Simulation summary

formula, space group, system, functional, remark, substitutional energy [eV]
C2 Te1 Y4, "P21/m, #11", "phosphorus substitutional on tellurium, on 1 of 4 sublattice sites", r²SCAN+SOC, doubtful: it includes the strain energy of another functional's geometry, -0.2
Ag1 As1 Ga2 Se2, "I-4m2, #119", "germanium substitutional on gallium, on 1 of 10 sublattice sites", r²SCAN+D3(BJ), -, 1.7
SrTiIr, P4/nmm, "Mo substituting for Ti, 1 in 8", DFT (PBEsol), -, 1.4
Cu2 In1 Mn1 Se4, "I-42m, #121", "nickel substitutional on manganese, on 1 of 4 sublattice sites", DFT-LDA, doubtful: it includes the strain energy of another functional's geometry, 0.5
YRuGa3, Pm-3m, "In substituting for Ga (10-fold site), 1 in 18", HSE06 hybrid DFT, -, 0.7
Cu4 Nb5 Si4, "I4/m, #87", "silver substitutional on copper, on 1 of 12 sublattice sites", DFT-LDA, doubtful: it includes the strain energy of another functional's geometry, 0.9
NpCu2Ge2, I4/mmm, "Ag substituting for Cu, 1 in 10", r2SCAN meta-GGA, doubtful: it includes the strain energy of another functional's geometry, 0.0
C54-TiSi2, -, "vanadium substitutional on silicon, on 1 of 24 sublattice sites", PET-OMat-S (machine-learned potential), -, 1.0
C2 Si1 Ti2 W1, "P63/mmc, #194", "tin substitutional on silicon, on 1 of 8 sublattice sites", DFT (PBEsol), -, 0.5
O7 Ta2 Th1, "C2/m, #12", "fluorine substitutional on oxygen (site 1 of 7), on 1 of 28 sublattice sites", r²SCAN+rVV10, doubtful: it includes the strain energy of another functional's geometry, 0.9
γ-Nb5Si3, -, "manganese substitutional on niobium (8-fold site), on 1 of 20 sublattice sites", r²SCAN+rVV10, -, 0.6
As2 Ga1 In5 P4, "P-4m2, #115", "antimony substitutional on phosphorus (next to 4 In), on 1 of 8 sublattice sites", r²SCAN+rVV10, -, 0.6
VPd8, I4/mmm, "Zn substituting for Pd (next to 10 Pd and 2 V), 1 in 24", r2SCAN meta-GGA, -, -1.1
Al2 C1 Ta3, "P4132, #213", "zinc substitutional on aluminum, on 1 of 8 sublattice sites", PET-OMat-S (machine-learned potential), -, 0.3
Mg15 Sb1, "P-6m2, #187", "silver substitutional on magnesium (site 2 of 5), on 1 of 45 sublattice sites", r2SCAN meta-GGA, -, -0.4
Ge1 Si1, "C2, #5", "tin substitutional on germanium (site 2 of 3), on 1 of 15 sublattice sites", r2SCAN meta-GGA, -, 0.4
Al5 V4, "I4/mmm, #139", "niobium substitutional on vanadium, on 1 of 12 sublattice sites", BEEF-vdW, doubtful: it includes the strain energy of another functional's geometry, -0.1
rocksalt InN, -, "zinc substitutional on indium, on 1 of 16 sublattice sites", r2SCAN meta-GGA, -, 1.3
Au4 Cu1, "I4/mmm, #139", "palladium substitutional on gold (next to 8 Au and 4 Cu), on 1 of 20 sublattice sites", r2SCAN meta-GGA, -, -0.4
C40 CrSi2, -, "niobium substitutional on silicon, on 1 of 18 sublattice sites", PET-OMAD-S (machine-learned potential), -, 1.7
Hf3 N2 Zr1, "C2/m, #12", "carbon substitutional on nitrogen (next to 4 Hf and 2 Zr), on 1 of 12 sublattice sites", SevenNet-0 (machine-learned potential), -, 1.5
Hf1 Se6 Sn1 Ta1, "P3m1, #156", "vanadium substitutional on tantalum, on 1 of 4 sublattice sites", BEEF-vdW, doubtful: it includes the strain energy of another functional's geometry, -0.1
As2 Ga1 In2 Sb1, "Pmm2, #25", "aluminum substitutional on gallium (next to 4 As), on 1 of 4 sublattice sites", r²SCAN+SOC, doubtful: it includes the strain energy of another functional's geometry, -0.4
LaCoIn5, P4/mmm, "Sr substituting for La, 1 in 4", r2SCAN meta-GGA, doubtful, 0.9
Nb3Al2C, P4132, "O substituting for C, 1 in 4", MS-PBEl, -, -2.3
WP2, Cmc21, "Au substituting for W, 1 in 12", HSE06 hybrid DFT, -, 3.9
Al3 Pt4 Si1 Sr2, "C222, #21", "nickel substitutional on aluminum (4-fold site), on 1 of 9 sublattice sites", DFT (PBEsol), doubtful, 1.3
β-InSe, -, "iridium substitutional on selenium, on 1 of 16 sublattice sites", r²SCAN+D3(BJ), doubtful, 4.2
Mn3 Rh2 Se8, "C2/m, #12", "ruthenium substitutional on rhodium, on 1 of 4 sublattice sites", r2SCAN meta-GGA, not the ground state; doubtful, 0.7
Ag4 O4 S1 Te1, "P213, #198", "gold substitutional on silver (6-fold site), on 1 of 16 sublattice sites", DFT (PBEsol), -, 0.4
Cu1 In2 Li1 Se4, "I-42m, #121", "tin substitutional on indium, on 1 of 8 sublattice sites", r2SCAN meta-GGA, -, 1.4
stannite Cu2CdSnTe4, -, "phosphorus substitutional on tellurium, on 1 of 16 sublattice sites", r2SCAN meta-GGA, -, 0.7